[r²SCAN+rVV10] bridged organosilica glass (SiCOH) with 25% CH2 and 75% O bridges (simulated as Si32C16O48H32), reaction Si-O + HCl → Si-Cl + H-O of one molecule with one Si-O bond, lowest found in a search over such bonds (remark: barely checked against measurements; the glass is a bond-switching model; probably about 0.2 eV too low, to judge by coupled cluster on molecules; the attacked bond doesn't fully break): transition-state energy (relative to the free gas and the empty glass) = 0.83 eV
[HSE06-D3(BJ)//r²SCAN+rVV10] amorphous Si3N4 with 4.3 NH2 and 4.3 NH per 100 Å² of surface, reaction N-H* + Ru(tmm)(CO)3 → N-Ru(CO)3(tmm·H)* (Ru(tmm)(CO)3 = tricarbonyl(trimethylenemethane)ruthenium) at a full inhibitor layer of acetic acid (bound by AcOH + NH2* → C2H3O2* + NH3; 4.3 per nm²), 1.16 nm² cell (remark: not checked against measurements; its edge-sharing tetrahedra may be unusually reactive; one patch of a glass that a learned potential made; other bonds change too; the slab has a lower form): transition-state energy (relative to the separated reactants) = 2.11 eV, activation barrier (from the adsorbed state) = 2.78 eV, shift of the transition-state energy by the inhibitor (inhibited less uninhibited surface, each at its best site) = 1.76 eV, reaction energy (from the separated reactants to the adsorbed products) = 1.09 eV
[optB88-vdW//r²SCAN+rVV10] bare C54-TiSi2(001), reaction Ru(acac)2(CO)2 → Ru(acac)(CO)2* + acac* (with further changes of bonds; Ru(acac)2(CO)2 = bis(acetylacetonato)dicarbonylruthenium), 1.57 nm² cell (remark: r2SCAN+rVV10 missed its lab check on barriers; a higher saddle may lie on the way; crowded by its periodic images; its electronic state is in doubt; other bonds change too; the slab has a lower form): transition-state energy (relative to the separated reactants) = -3.27 eV
[optB88-vdW//r²SCAN+rVV10] clean (0001) surface of ruthenium, reaction Ru(tmm)(CO)3 → C7H5O3Ru* + H* (by C-H scission; Ru(tmm)(CO)3 = tricarbonyl(trimethylenemethane)ruthenium) at a full inhibitor layer of CF3COOH (bound by CF3COOH → C2O2F3* + ½ H2; 6.3 per nm²), less one molecule per cell,, 1.57 nm² cell (remark: not checked against measurements; the inhibitors move aside, over an unknown barrier; the top may be a constrained point on the way into the layer): transition-state energy (relative to the separated reactants) = 1.83 eV, shift of the transition-state energy by the inhibitor (inhibited less uninhibited surface, each at its best site) = 4.56 eV
[optB88-vdW//r²SCAN+rVV10] clean TiN(100), reaction [C5H7O2]* + Mo(NMe2)4 → NMe2* + [C5H7O2]Mo(NMe2)3* (Mo(NMe2)4 = tetrakis(dimethylamido)molybdenum) at a full inhibitor layer of acetylacetone (enol) (bound by Hacac → C5H7O2* + ½ H2; 3.4 per nm²), less one molecule per cell,, 1.78 nm² cell (remark: not checked against measurements; an unconfirmed saddle; other bonds change too): transition-state energy (relative to the separated reactants) = 1.69 eV, activation barrier (from the adsorbed state) = 2.52 eV
[PBE0-D3(BJ) on r²SCAN+rVV10 geometries] amorphous HfSiO4 network, reaction Hf-O + HCl → Hf-Cl + H-O of one molecule with one Hf-O bond, at one 2.11 Å bond picked as typical, with the attacked Hf bonded to 6 O, and the leaving O to 1 Si and 2 Hf at angles of 92° and 135° to the bond (remark: barely checked against measurements; a learned potential made the glass; probably about 0.2 eV too low, to judge by coupled cluster on molecules; the search is unsure in glasses with a metal; the attacked bond doesn't fully break): transition-state energy (relative to the free gas and the empty glass) = 1.04 eV, activation barrier (from the molecule's lowest state beside the bond) = 0.06 eV
[rev-vdW-DF2//r²SCAN+rVV10] amorphous SiO2 with 4.1×10¹⁴ OH/cm², reaction O-H* + RuO4 → O-RuO3(OH)* at a full inhibitor layer of 1,3-dimethylimidazol-2-ylidene (bound by IMe + H* → C5H9N2*; 0.7 per nm²), 1.45 nm² cell (remark: not checked against measurements; one patch of a glass that a learned potential made; the slab has a lower form): transition-state energy (relative to the separated reactants) = 0.87 eV, activation barrier (from the adsorbed state) = 1.39 eV, shift of the transition-state energy by the inhibitor (inhibited less uninhibited surface, each at its best site) = 0.16 eV, reaction energy (from the separated reactants to the adsorbed products) = 0.58 eV
[r²SCAN+rVV10] amorphous SiBCN containing 8 atomic percent hydrogen (modeled as Si28B24N54C8H10), reaction Si-C + NH3 → Si-NH2 + H-C of one molecule with one Si-C bond, at one 1.82 Å bond picked as typical, with the attacked Si bonded to 3 N and 1 C, and the leaving C to 2 B and 2 Si at angles of 104°, 111° and 119° to the bond (remark: barely checked against measurements; the glass is a bond-switching model; other bonds change too; this glass's gap and easiest reactions may be those of defects; probably about 0.2 eV too low, to judge by coupled cluster on molecules): transition-state energy (relative to the free gas and the empty glass) = 8.97 eV, activation barrier (from the molecule's lowest state beside the bond) = 0.65 eV
[r²SCAN+rVV10] bare Cu(111), reaction Ru(dmbd)(CO)3 → Ru(CO)3* + dmbd* (Ru(dmbd)(CO)3 = tricarbonyl(2,3-dimethylbutadiene)ruthenium) at a full inhibitor layer of ethanol (bound by EtOH → C2H5O* + ½ H2; 4.7 per nm²), less one molecule per cell,, 1.48 nm² cell (remark: not checked against measurements; from a constrained structure, not a true saddle; the inhibitors move aside, over an unknown barrier): transition-state energy (relative to the separated reactants) = -0.42 eV, activation barrier (from the adsorbed state) = 0.31 eV
[optB88-vdW//r²SCAN+rVV10] bare Mo(110), reaction MoCl5 → MoCl4* + Cl* at a full inhibitor layer of acetone (bound by acetone → C3H5O* + ½ H2; 4.6 per nm²), 1.54 nm² cell (remark: not checked against measurements; from a constrained structure, not a true saddle; the inhibitors move aside, over an unknown barrier): transition-state energy (relative to the separated reactants) = -1.22 eV
[PBE0-D3(BJ) on r²SCAN+rVV10 geometries] amorphous InGaZnO4, reaction Ga-O + H2 → Ga-H + H-O of one molecule with one Ga-O bond, at one 2.01 Å bond picked as typical, with the attacked Ga bonded to 5 O, and the leaving O to 2 Ga and 2 Zn at angles of 89°, 106° and 126° to the bond (remark: barely checked against measurements; a learned potential made the glass; other bonds change too; probably about 0.2 eV too low, to judge by coupled cluster on molecules; the search is unsure in glasses with a metal; reducing the cations instead may be far more favourable): transition-state energy (relative to the free gas and the empty glass) = 2.07 eV, activation barrier (from the molecule's lowest state beside the bond) = 0.26 eV
[ωB97M-V//r²SCAN+rVV10] amorphous Ta2O5 with 4.7×10¹⁴ OH/cm², reaction O-H* + HfCpCl3 → O-Hf(C5H5)Cl2* + HCl (HfCpCl3 = trichloro(cyclopentadienyl)hafnium), 1.27 nm² cell (remark: r2SCAN+rVV10 missed its lab check on barriers; one patch of a glass that a learned potential made; other bonds change too; the slab has a lower form): transition-state energy (relative to the separated reactants) = -1.01 eV